First-principles data

At the LAK on r2SCAN geometries level, an In atom (with a share of the trapped electrons; neighbours O at 2.17, 2.20, 2.23, 2.24 and 2.24 Å; nearest metal Zn at 3.17 Å; 2.1 Å from the defect) at an O vacancy (charge 0; the missing O was bonded to 2 In and 2 Zn; nearest metals Zn at 1.7 Å, In at 2.1 Å, In at 2.1 Å, Zn at 2.7 Å and Zn at 3.3 Å) in amorphous In-Zn mixed oxide with a molar In-to-Zn ratio of 1:2 (remark: such values missed their lab check, which had only other elements; a learned potential made the glass; it may ionize in a larger cell) shows a quadrupole coupling C_Q of ¹¹⁵In of -133 MHz and a field-gradient asymmetry η of 0.53.

At the LAK on r2SCAN geometries level, an In atom (neighbours O at 2.13, 2.16, 2.16, 2.21 and 2.22 Å; H at 1.89 Å; nearest metal In at 3.01 Å; 1.89 Å from the defect) at two interstitial H from a split H2 (charge 0; as one H on metal and a hydroxyl; the metals nearest to either H are In at 1.9 Å, In at 2.1 Å, In at 2.6 Å, In at 2.6 Å and In at 3.1 Å) in amorphous In2O3 (remark: such values missed their lab check, which had only other elements; a learned potential made the glass; includes a lasting rearrangement of the glass) shows a quadrupole coupling C_Q of ¹¹⁵In of -139 MHz and a field-gradient asymmetry η of 0.33.

According to HSE06 on r2SCAN geometries, an In atom (bonded to 5 O; 3.04 Å from the defect) at interstitial H (charge +1; as a hydroxyl; nearest metals In at 2.6 Å, Ga at 2.7 Å, In at 2.7 Å, In at 2.8 Å and In at 2.8 Å) in amorphous In-Ga-Zn-O (In:Ga:Zn = 3:1:1) (remark: such values missed their lab check, which had only other elements; a learned potential made the glass) has a quadrupole coupling C_Q of ¹¹⁵In of 180 MHz.

According to r2SCAN, an In atom (bonded to 5 O; 2.65 Å from the defect) at an O vacancy holding two H (charge +2; as one H on metal and a hydroxyl; the missing O was bonded to 3 In; nearest metals In at 1.9 Å, In at 2.3 Å, In at 2.7 Å, Zn at 3.3 Å and Zn at 3.4 Å) in amorphous In-Zn mixed oxide with a molar In-to-Zn ratio of 1:1 (remark: such values missed their lab check, which had only other elements; a learned potential made the glass; includes a lasting rearrangement of the glass) has a quadrupole coupling C_Q of ¹¹⁵In of -231 MHz and a field-gradient asymmetry η of 0.31.

According to HSE06 on r2SCAN geometries, an In atom (bonded to 5 O; 2.69 Å from the defect) at an O vacancy (charge +2; the missing O was bonded to 4 In; nearest metals In at 2.3 Å, In at 2.7 Å, In at 2.7 Å, In at 2.8 Å and In at 3.4 Å) in amorphous In-Zn mixed oxide with a molar In-to-Zn ratio of 5:1 (remark: such values missed their lab check, which had only other elements; a learned potential made the glass) has a quadrupole coupling C_Q of ¹¹⁵In of 258 MHz.

At the r2SCAN level, an In atom (bonded to 4 O and 1 H; to 5 O without the defect; 1.90 Å from the defect) at an O vacancy holding one H (charge +1; as H on metal; the missing O was bonded to 2 In and 2 Zn; nearest metals In at 1.9 Å, Zn at 2.0 Å, Zn at 2.2 Å, In at 3.0 Å and Ga at 3.0 Å) in amorphous In-Ga-Zn-O (In:Ga:Zn = 1:1:4) (remark: such values missed their lab check, which had only other elements; a learned potential made the glass) shows a quadrupole coupling C_Q of ¹¹⁵In of 193 MHz and a field-gradient asymmetry η of 0.82.

According to HSE06 on r2SCAN geometries, an In atom (bonded to 6 O; 3.52 Å from the defect) at interstitial H (charge +1; as a hydroxyl; nearest metals In at 2.6 Å, Ga at 2.6 Å, In at 2.7 Å, In at 2.8 Å and In at 3.5 Å) in amorphous In-Ga mixed oxide with a molar In-to-Ga ratio of 2:1 (remark: such values missed their lab check, which had only other elements; a learned potential made the glass) has a quadrupole coupling C_Q of ¹¹⁵In of 324 MHz.

According to HSE06 on r2SCAN geometries, an In atom (bonded to 4 O; to 5 O without the defect; 2.25 Å from the defect) at an O vacancy (charge +2; the missing O was bonded to 4 In; nearest metals In at 2.0 Å, In at 2.3 Å, In at 2.3 Å, In at 2.4 Å and Ga at 3.8 Å) in amorphous In-Ga-Zn-O (In:Ga:Zn = 2:3:1) (remark: such values missed their lab check, which had only other elements; a learned potential made the glass; includes a lasting rearrangement of the glass) has a quadrupole coupling C_Q of ¹¹⁵In of -279 MHz.

According to r2SCAN, an In atom (bonded to 6 O; 3.21 Å from the defect) at interstitial H (charge -1; as H on metal; nearest metals In at 1.9 Å, In at 2.0 Å, Zn at 2.9 Å, In at 3.1 Å and In at 3.1 Å) in amorphous In-Zn oxide (In:Zn = 2:1) (remark: such values missed their lab check, which had only other elements; a learned potential made the glass; usually not the lowest form at this charge) has a quadrupole coupling C_Q of ¹¹⁵In of -284 MHz and a field-gradient asymmetry η of 0.60.

At the r2SCAN level, an In atom (bonded to 6 O; 3.21 Å from the defect) at an O vacancy holding two H (charge +2; as one H on metal and a hydroxyl; the missing O was bonded to 1 In, 2 Ga and 1 Zn; nearest metals Ga at 1.7 Å, Zn at 2.0 Å, In at 2.2 Å, Ga at 2.9 Å and In at 3.8 Å) in amorphous In-Ga-Zn-O (In:Ga:Zn = 2:1:1) (remark: such values missed their lab check, which had only other elements; a learned potential made the glass) shows a quadrupole coupling C_Q of ¹¹⁵In of 96 MHz and a field-gradient asymmetry η of 0.46.

At the LAK on r2SCAN geometries level, an In atom (bonded to 6 O; to 5 O without the defect; 3.76 Å from the defect) at interstitial H (charge -1; as a hydroxyl; nearest metals Ga at 2.4 Å, In at 2.8 Å, Zn at 2.9 Å, Zn at 3.0 Å and Ga at 3.6 Å) in amorphous In-Ga-Zn-O (In:Ga:Zn = 3:2:1) (remark: such values missed their lab check, which had only other elements; a learned potential made the glass; it may ionize in a larger cell; metals trap two of the electrons, and in HSE06 such forms are almost never as stable as charge +1; includes a lasting rearrangement of the glass) shows a quadrupole coupling C_Q of ¹¹⁵In of -174 MHz.

At the LAK on r2SCAN geometries level, an In atom (bonded to 5 O; 3.98 Å from the defect) at an O vacancy (charge +2; the missing O was bonded to 2 In and 1 Ga; nearest metals In at 2.2 Å, Ga at 2.8 Å, In at 3.0 Å, Zn at 3.2 Å and Ga at 3.3 Å) in amorphous In-Ga-Zn oxide (In:Ga:Zn = 1:3:2) (remark: such values missed their lab check, which had only other elements; a learned potential made the glass) shows a quadrupole coupling C_Q of ¹¹⁵In of 253 MHz.

At the LAK on r2SCAN geometries level, an In atom (bonded to 5 O; 3.90 Å from the defect) at interstitial H (charge -1; as H on metal; nearest metals Ga at 1.5 Å, Ga at 2.7 Å, Ga at 2.8 Å, Ga at 3.2 Å and Zn at 3.3 Å) in low-density a-InGaZnO4 (ρ = 5.53 g/cm³) (remark: such values missed their lab check, which had only other elements; a learned potential made the glass; usually not the lowest form at this charge; includes a lasting rearrangement of the glass) shows a quadrupole coupling C_Q of ¹¹⁵In of 283 MHz.

At the LAK on r2SCAN geometries level, an In atom (bonded to 5 O; 3.53 Å from the defect) at an O vacancy holding one H (charge -1; as H on metal; the missing O was bonded to 1 In and 2 Ga; nearest metals Ga at 1.6 Å, In at 1.7 Å, Ga at 2.1 Å, In at 3.5 Å and In at 3.6 Å) in amorphous In-Ga-Zn-O (In:Ga:Zn = 4:1:1) (remark: such values missed their lab check, which had only other elements; a learned potential made the glass; it may ionize in a larger cell; metals trap two of the electrons, and in HSE06 such forms are almost never as stable as charge +1; the sign means little, as η is near 1) shows a quadrupole coupling C_Q of ¹¹⁵In of -318 MHz.

At the HSE06 on r2SCAN geometries level, an In atom (with a share of the trapped electrons; neighbours O at 2.19, 2.27, 2.28 and 2.29 Å; nearest metal Zn at 2.55 Å; 2.57 Å from the defect) at interstitial H (charge -1; as a hydroxyl; nearest metals In at 2.6 Å, Zn at 2.7 Å, In at 2.7 Å, Zn at 2.9 Å and Zn at 2.9 Å) in amorphous In-Zn mixed oxide with a molar In-to-Zn ratio of 1:3 (remark: such values missed their lab check, which had only other elements; a learned potential made the glass; it may ionize in a larger cell; metals trap two of the electrons, and in HSE06 such forms are almost never as stable as charge +1; includes a lasting rearrangement of the glass) shows a quadrupole coupling C_Q of ¹¹⁵In of -317 MHz and a field-gradient asymmetry η of 0.46.

According to LAK on r2SCAN geometries, an In atom (bonded to 6 O; 3.72 Å from the defect) at interstitial H (charge -1; as H on metal; nearest metals In at 1.7 Å, Zn at 2.2 Å, Ga at 3.0 Å, In at 3.1 Å and In at 3.5 Å) in amorphous In-Ga-Zn-O (In:Ga:Zn = 10:1:1) (remark: such values missed their lab check, which had only other elements; a learned potential made the glass; usually not the lowest form at this charge; includes a lasting rearrangement of the glass) has a quadrupole coupling C_Q of ¹¹⁵In of 290 MHz.

At the r2SCAN level, an In atom (bonded to 6 O; 3.14 Å from the defect) at interstitial H (charge -1; as a hydroxyl; nearest metals In at 2.5 Å, Ga at 2.7 Å, In at 2.8 Å, In at 2.8 Å and In at 3.1 Å) in amorphous In-Ga mixed oxide with a molar In-to-Ga ratio of 3:1 (remark: such values missed their lab check, which had only other elements; a learned potential made the glass; metals trap two of the electrons, and in HSE06 such forms are almost never as stable as charge +1; the sign means little, as η is near 1) shows a quadrupole coupling C_Q of ¹¹⁵In of -203 MHz and a field-gradient asymmetry η of 0.96.

According to r2SCAN, an In atom (bonded to 6 O at 2.08 to 2.37 Å) in amorphous In-Ga-Zn-O (In:Ga:Zn = 5:1:6) (pristine structure from quench run 7) (remark: such values missed their lab check, which had only other elements; a learned potential made the glass) has a quadrupole coupling C_Q of ¹¹⁵In of 252 MHz and a field-gradient asymmetry η of 0.72.

At the r2SCAN level, an In atom (bonded to 5 O; 3.03 Å from the defect) at an O vacancy holding two H (charge +2; as one H on metal and a hydroxyl; the missing O was bonded to 3 In and 1 Zn; nearest metals In at 2.1 Å, In at 2.1 Å, Zn at 2.5 Å, In at 2.6 Å and Zn at 3.2 Å) in amorphous In-Ga-Zn-O (In:Ga:Zn = 2:1:3) (remark: such values missed their lab check, which had only other elements; a learned potential made the glass; the sign means little, as η is near 1) shows a quadrupole coupling C_Q of ¹¹⁵In of -173 MHz and a field-gradient asymmetry η of 0.94.

According to HSE06 on r2SCAN geometries, an In atom (bonded to 5 O; 3.17 Å from the defect) at interstitial H (charge -1; as a hydroxyl; nearest metals Ga at 2.3 Å, In at 2.6 Å, In at 2.8 Å, In at 2.8 Å and Ga at 3.0 Å) in amorphous In-Ga-Zn oxide (In:Ga:Zn = 3:1:2) (remark: such values missed their lab check, which had only other elements; a learned potential made the glass; it may ionize in a larger cell; metals trap two of the electrons, and in HSE06 such forms are almost never as stable as charge +1) has a quadrupole coupling C_Q of ¹¹⁵In of -266 MHz.

At the HSE06 on r2SCAN geometries level, an In atom (with a share of the trapped electrons; neighbours O at 2.18, 2.20, 2.30 and 2.38 Å; nearest metal Ga at 2.70 Å; 1.98 Å from the defect) at an O vacancy (charge 0; the missing O was bonded to 1 In and 3 Ga; nearest metals Ga at 1.4 Å, In at 2.0 Å, Ga at 2.3 Å, Ga at 2.6 Å and Ga at 3.5 Å) in amorphous In-Ga-Zn-O (In:Ga:Zn = 1:2:1) (remark: such values missed their lab check, which had only other elements; a learned potential made the glass) shows a quadrupole coupling C_Q of ¹¹⁵In of -281 MHz and a field-gradient asymmetry η of 0.86.

According to LAK on r2SCAN geometries, an In atom (bonded to 6 O; 2.80 Å from the defect) at two interstitial H from a split H2 (charge 0; as one H on metal and a hydroxyl; the metals nearest to either H are In at 1.8 Å, Ga at 2.3 Å, In at 2.7 Å, In at 2.7 Å and In at 2.8 Å) in amorphous In-Ga mixed oxide with a molar In-to-Ga ratio of 1:1 (remark: such values missed their lab check, which had only other elements; a learned potential made the glass) has a quadrupole coupling C_Q of ¹¹⁵In of 113 MHz.

According to HSE06 on r2SCAN geometries, an In atom (bonded to 6 O at 2.06 to 2.44 Å) in amorphous In-Ga-Zn-O (In:Ga:Zn = 2:1:2) (pristine structure from quench run 7) (remark: such values missed their lab check, which had only other elements; a learned potential made the glass) has a quadrupole coupling C_Q of ¹¹⁵In of 247 MHz.